Computed values

TiCs2F4Cl2 in C2/m, no. 12 by GW (G₀W₀@r²SCAN) => calculated widest gap near the Fermi level 7.358 eV, calculated gap between filled and empty levels 7.358 eV
Ga2Zn2Cu7(0 1 0) in Imm2, no. 44, d_slab = 5.4 Å by PBEsol => surface energy 1.44 J/m²